Calculated properties

| Compound | Symmetry | System | Functional | Remark | Result |
|---|---|---|---|---|---|
| amorphous indium gallium zinc oxide with an atomic ratio of In:Ga:Zn = 4:2:3 | - | O atom (bonded to 3 In and 1 Ga; 2.50 Å from the defect) at an O vacancy holding two H (charge 0; as two H on metals; the missing O was bonded to 3 In; nearest metals In at 2.0 Å, In at 2.2 Å, In at 2.3 Å, Ga at 3.0 Å and Zn at 3.1 Å) | r²SCAN | not checked against measurements; a learned potential made the glass; with the core hole its sign may differ | initial-state O 1s binding-energy shift (relative to its element's mean in the defect-free film) 0.19 eV; initial-state O 1s binding-energy shift (relative to the same atom without the defect) -0.17 eV |
| AlH(CH3)2I on the Al-terminated (110) surface of Al3Ti | - | - | rev-vdW-DF2 | this method missed its lab check; a bond is so stretched that an adsorbate may be little more than its pieces; some starts fell apart, so it may be short-lived | formation energy (against Al(s), CH4(g), HI(g) and H2(g)) -1.30 eV |
| aqueous cleavage of the Si-Si bond of Si(OH)-Si under the dimer of a nine-atom cage cut from Si(100) and capped with H (a cluster model of silicon) by water | - | adduct-free direct route in pure H₂O, 3 explicit waters in addition to the reactants | PBE0-D3(BJ)/SMD//B3LYP-D4 | this method missed its lab check | Gibbs energy of the reactant complex relative to the separated reactants (25 °C) 9.2 kJ/mol; Gibbs energy of the first transition state relative to the separated reactants (Si-O forms, Si-Si breaks and H transfer, 25 °C) 90.3 kJ/mol; Gibbs energy of the intermediate relative to the separated reactants (with the bond broken and a new group on the center, 25 °C) 80.0 kJ/mol; Gibbs energy of the second transition state relative to the separated reactants (2 H transfers, 25 °C) 78.1 kJ/mol; Gibbs energy of the product complex relative to the separated reactants (25 °C) -55.4 kJ/mol |
| tetragonal α-cristobalite SiO2(101) slab covered by 2.4 OSi(CH3)3 and 2.4 OH per nm² | - | etch step (*O)Si(CH3)3 + HCl(g) → *OH + SiCl(CH3)3(g) (HCl breaking the last Si-O back bond), 1.63 nm² surface cell | r2SCAN+rVV10 | not checked against measurements | adsorption energy before reaction (negative if bound) -0.48 eV; reaction energy (from the separated reactants to the separated products) -0.01 eV; reaction energy (from the separated reactants to the adsorbed products, before desorption) -0.48 eV; desorption energy of the gaseous product 0.47 eV |
| TaAs (tantalum arsenide) | I4_1md, tetragonal | freestanding (112) thin film (t = 1.8 nm), asymmetric slab of 16 atomic layers, Ta-terminated top surface, T = 300 K, transport along [11-1] | PBEsol + non-self-consistent spin-orbit coupling on rescaled r2SCAN geometries | not checked against measurements; functionals differ widely on its moments; run without spin, though it may be magnetic | ballistic conductance per width 3.41 G₀/nm; ballistic conductance per cross-sectional area 0.148 ×10¹⁵ S/m²; ratio to the bulk's ballistic conductance per area 6.37; ratio to the bulk's conductivity (at the same constant relaxation time) 3.69 |
| amorphous Al2O3 with 7.2 OH per nm² | - | pentanenitrile adsorbed, 1.11 nm² cell | rev-vdW-DF2//r2SCAN+rVV10 | not checked against measurements; one patch of a glass that a learned potential made; the slab has a lower form | molecular adsorption energy (negative if bound) -1.07 eV |
| OH-terminated m-HfO2(-111) (terminal OH: 2.3 nm⁻², bridging OH: 2.3 nm⁻²) | - | surface Hf atom (bonded to 6 O, and to N of the adsorbate; 1.5 Å below the adsorbate-free surface's top heavy atom; one of 2 alike) beside intact adsorbed SiH2(NHtBu)2, adsorbed at an areal density of 0.76/nm² | r2SCAN+rVV10 | - | shortest bond length Hf-O 2.00 Å; longest bond length Hf-O 2.27 Å; bond length Hf-N (to the adsorbate) 2.27 Å |
| gas-phase reaction CuCp(PF3) → CuCp + PF3 | - | - | PBE0-D3(BJ) | this method missed its lab check | bond dissociation enthalpy at 298 K 189.3 kJ/mol; reaction entropy at 298 K and 1 bar 174 J/(mol K) |
| bixbyite indium oxide | - | Mg atom occupying an In lattice site (Mg(In)), charge 0, spin 1/2, on the In site with 6 O at a mean 2.19 Å, about C2 symmetry, nucleus: In with 5 O at 2.12 to 2.21 Å, 2.51 Å from the atom with the most spin, mean of 2 alike | r2SCAN on HSE06 geometries | a lower, rearranged state exists | quadrupole coupling eQVzz/h of ¹¹⁵In -110 MHz; net spin on the atom (in its Voronoi cell) -0.001 electrons |
| reaction [Pt(H2O)4]²⁺ + C3H4N2 ⇌ [Pt(C3H4N2)(H2O)3]²⁺ + H2O in aqueous solution | - | ligand, in any protonation state: imidazole | LC-ωPBE-D3(BJ)/SMD//B3LYP-D4 with no outer waters | the same calculation in ωB97M-V/SMD missed its lab check; the method's mean absolute error on like measurements is 8.8 log units | log10 of the binding constant at 25 °C 16.9 |
| uncovered (111) face of iridium | - | surface Ir atom (bonded to 9 Ir, and to C of the adsorbate; 0.2 Å above the adsorbate-free surface's top heavy atom) beside intact adsorbed CO, adsorbed at an areal density of 0.98/nm² | RPBE ΔSCF on r2SCAN+rVV10 geometries | - | core-level Ir 4f7/2 binding energy (from the Fermi level, calibrated to one measured line) 61.04 eV; core-level Ir 4f7/2 binding-energy shift (relative to the substrate's own line) 0.23 eV |
| InGaZnO4 (amorphous, low density, 5.53 g/cm³) | - | In atom (bonded to 4 O; 2.79 Å from the defect) at an O vacancy (charge +2; the missing O was bonded to 2 In, 1 Ga and 1 Zn; nearest metals Ga at 2.0 Å, Zn at 2.0 Å, In at 2.2 Å, In at 2.7 Å and In at 2.8 Å) | LAK on r2SCAN geometries | such values missed their lab check, which had only other elements; a learned potential made the glass | quadrupole coupling C_Q of ¹¹⁵In 236 MHz |
| Mn substituting for Si at the (110) twin boundary in MnP-type NiSi | - | one solute atom per 0.68 nm² | GGA-PBEsol | not checked against measurements; the fracture surfaces are metastable | Rice-Wang change in the work of separation per solute atom (negative if embrittling) (solute at its most stable site on either fracture surface) -0.17 eV |
| HfRe2 | P6_3/mmc, hexagonal | r2SCAN-optimized geometry | LAK | - | product ρλ of resistivity and mean free path (constant mean free path, along a) 13.3 ×10⁻¹⁶ Ω m²; product ρλ of resistivity and mean free path (constant mean free path, along c) 10.5 ×10⁻¹⁶ Ω m²; product ρλ of resistivity and mean free path (constant mean free path, from the conductivity's mean over directions) 12.2 ×10⁻¹⁶ Ω m² |
| Si–C hydrolysis (cluster: Si(NH2)3-CH2SiH3, model for: SiCN, reagent and solvent: water) | - | neat H₂O, associative path, 3 added explicit H₂O | ωB97M-V/SMD//B3LYP-D4 | this method missed its lab check; probably overstates the barrier, as another protonated group would leave first | gas-phase electronic part of the Gibbs energy barrier at 25 °C 105.6 kJ/mol; continuum solvation part of the Gibbs energy barrier at 25 °C 12.3 kJ/mol; zero-point part of the Gibbs energy barrier at 25 °C 2.6 kJ/mol; thermal enthalpy part of the Gibbs energy barrier at 25 °C -7.9 kJ/mol; entropic (-TΔS) part of the Gibbs energy barrier at 25 °C 18.3 kJ/mol |
| Si_2O≡Si dangling bond near the interface in Si(001)/SiO2/HfO2 | - | 0.5 Å into the Si from interface 4, the lower (001) face of Si against SiO2, total charge 0, reaction: Si-H + H′2 → Si-H′ + HH′ | RPBE | one path at one site in one model; the same calculation in HSE06 missed its lab check | energy of the transition state relative to the neutral passivated site alone and H2 in the gas 2.36 eV; energy of the final state relative to the neutral passivated site alone and H2 in the gas 0.09 eV |
| an O vacancy near the interface of amorphous HfO2 on amorphous In3GaZn2O8 | - | 3.4 Å into the amorphous HfO2 from interface 1, at a site bonded to 3 Hf, Fermi level at the VBM of amorphous In3GaZn2O8, against O2 molecules | HISS | one site in one model; the defect moves or rebonds away from this site; not converged with the cell's size; a lower structure may be missing; not checked against measurements | formation energy (charge +2) -1.76 eV |
| isolated neutral Ga–Bi diatomic system | - | lowest-energy state found, separate α and β spatial orbitals | scalar-relativistic r2SCAN | - | expectation value of S² (2.4 Å apart) 2.02 |
| reaction RuF5* → RuF4* + F* on Ru/Si-terminated CsCl-type RuSi(110) | - | - | harmonic transition-state theory on optB88-vdW//rev-vdW-DF2 | the same calculation in rev-vdW-DF2 missed its lab check on barriers | log10 of the forward rate constant in s⁻¹ (200 °C) 1.0; log10 of the forward rate constant in s⁻¹ (300 °C) 2.7; log10 of the forward rate constant in s⁻¹ (400 °C) 3.8; log10 of the backward rate constant in s⁻¹ (300 °C, per site at unit coverages) -1.8; log10 of the reaction probability per collision from the gas (300 °C) 0.0 |
| antipolar orthorhombic Hf0.5Zr0.5O2 (Pbca) with 12.5 cat.% La, 6.25 cat.% Si and charge-compensating oxygen vacancies (3.12% of O sites) | - | fully relaxed Hf13Zr13La4Si2O62 supercell, one special quasi-random structure | DFT-LDA | not checked against measurements | shortest edge of the pseudocubic cell 5.026 Å; middle edge of the pseudocubic cell 5.094 Å; longest edge of the pseudocubic cell 5.240 Å |
| the gas-phase abstraction SiH2Cl2 + CH3 → SiH2Cl + CH3Cl | - | - | ωB97M-V//ωB97X-D3(BJ) | - | Eckart tunneling factor at the highest transition state (100 °C) 1.1; Eckart tunneling factor at the highest transition state (200 °C) 1.1; Eckart tunneling factor at the highest transition state (300 °C) 1.1; Eckart tunneling factor at the highest transition state (400 °C) 1 |
| polar orthorhombic (Pca21) ZrO2 with Gd on 6.25% of the cation sites and compensating vacancies on 1.56% of the O sites | - | unstressed, one Zr30Gd2O63 special quasi-random structure, single-domain, long axis labelled 1, positive 3 along the polarization relative to the fluorite parent phase | GGA-PBEsol | not checked against measurements | piezoelectric constant d33 -1.9 pm/V; piezoelectric constant d31 0.1 pm/V; piezoelectric constant d32 -3.6 pm/V; piezoelectric constant d15 -0.6 pm/V; piezoelectric constant d24 12.4 pm/V; piezoelectric constant d33,f of a clamped film (along c) -3.13 pm/V |
| gas-phase reaction BiH2(iBu) → BiH + isobutane | - | - | transition-state theory on PBE0-D3(BJ) | not checked against measurements; the products need a change of spin | log10 of the high-pressure rate constant in s⁻¹ (200 °C) -2.5; log10 of the high-pressure rate constant in s⁻¹ (300 °C) 0.3; log10 of the high-pressure rate constant in s⁻¹ (400 °C) 2.3 |
| β-Si3N4(0001) with 6.0 NH2 per nm² and 6.0 NH per nm², after exchanging 2.0 NH2 per nm² for F | - | 1.50 nm² surface cell | r2SCAN+rVV10 | - | mean Bader charge (added F bonded to 1 Si) -0.89 e; mean F-Si bond length (added F bonded to 1 Si) 1.607 Å |
| antipolar o-Hf0.5Zr0.5O2 (001) film (Pbca, freestanding, 6 cation layers thick) | - | pristine surface, alternating planes of hafnium and zirconium, indexed using lattice parameters 10.0, 5.2 and 5.1 Å | one-shot HSE06 on r2SCAN+rVV10 orbitals and geometries | not checked against measurements; the k-mesh can miss a band edge | electron affinity (from the bulk band edge, mean of both faces) 2.31 eV |
| reaction Ru(cyclo[CH2CHCHCHCHCH])(PhEt)* → Ru(PhEt)* + cyclo[CH2CHCHCHCHCH]* on Ru(0001) | - | PhEt: ethylbenzene | harmonic transition-state theory on RPBE//rev-vdW-DF2 | the saddle has no imaginary mode on a rigid slab; the barrier may be far too high, as the path may not begin at the reactant's lowest pose; DFT didn't follow the whole path | log10 of the forward rate constant in s⁻¹ (200 °C) 3.5; log10 of the forward rate constant in s⁻¹ (300 °C) 5.1; log10 of the forward rate constant in s⁻¹ (400 °C) 6.3; log10 of the backward rate constant in s⁻¹ (300 °C, per site at unit coverages) -9.2 |
| an isolated pair of neutral Tc and Lu atoms | - | lowest electronic state found, relative to the separate atoms | scalar-relativistic ωB97M-V | not checked against measurements | interaction energy (1.4 Å apart) 25.54 eV; interaction energy (1.5 Å apart) 14.28 eV; interaction energy (1.6 Å apart) 7.601 eV; interaction energy (1.8 Å apart) 1.251 eV; interaction energy (2 Å apart) -1.261 eV |
| H-terminated Si(100)-(2×1) with one H per dimer atom | - | reaction Si-H* + MoO2Cl2 → Si-Cl* + MoHO2Cl (ligand's swap with surface hydrogen), 1.18 nm² surface cell | transition-state theory on rev-vdW-DF2//r2SCAN+rVV10 | not checked against measurements | log10 of the rate of crossing the barrier in s⁻¹ (from the gas at 1 Torr, per free site, 100 °C) -7.6; log10 of the rate of crossing the barrier in s⁻¹ (from the gas at 1 Torr, per free site, 200 °C) -5.9; log10 of the rate of crossing the barrier in s⁻¹ (from the gas at 1 Torr, per free site, 300 °C) -4.8; log10 of the rate of crossing the barrier in s⁻¹ (from the gas at 1 Torr, per free site, 400 °C) -3.9; log10 of the rate constant of crossing the barrier in s⁻¹ (from the adsorbed state, 100 °C) -0.2; log10 of the rate constant of crossing the barrier in s⁻¹ (from the adsorbed state, 200 °C) 2.4 |
| polar orthorhombic HfO2 (space group 29) with a cation-site Ti fraction of 6.25% | - | (111) film, 0% biaxial strain, Hf30Ti2O64 SQS cell, homogeneous polarization switching via Pbcm with O crossing the cation planes | r²SCAN | the same calculation in r2SCAN+rVV10 missed its lab check; real films switch at far lower fields | intrinsic coercive field from the path's steepest slope (forward) 17.4 MV/cm; intrinsic coercive field from the path's steepest slope (backward) 17.8 MV/cm |
| reaction Cu(CF3C(O)CC(CF3)O)(vtms)* → Cu(vtms)* + CF3C(O)CC(CF3)O* on Al-terminated θ-CuAl2(001) | - | vtms: vinyltrimethylsilane, SiC5H12 | optB88-vdW//rev-vdW-DF2 | this method puts whole depositions too far uphill | reaction energy (each species adsorbed separately) -0.35 eV |
| O/Cu(110) with 16.7 O atoms nm⁻² adsorbed on the originally clean surface | - | 0.72 nm² surface cell | r2SCAN+rVV10 | a rebuilt layer, which a real surface needn't reach; from a provisional projection; r2SCAN+rVV10's magnetism here may be an artefact | mean ICOHP of the intact back bonds to Cu before the modification (surface Cu bonded to 2 O of the added atoms) -0.88 eV; mean ICOHP of the intact back bonds to Cu after the modification (surface Cu bonded to 2 O of the added atoms) -0.57 eV |
| baddeleyite (zirconia) | - | Sn interstitial (Sn(i)), in the lowest-energy configuration along its migration path | HSE | not checked against measurements | lowest principal value of the elastic dipole (positive if it expands the crystal) (charge +4, Fermi level at the valence band top) 7.1 eV; middle principal value of the elastic dipole (positive if it expands the crystal) (charge +4, Fermi level at the valence band top) 27.7 eV; highest principal value of the elastic dipole (positive if it expands the crystal) (charge +4, Fermi level at the valence band top) 34.7 eV |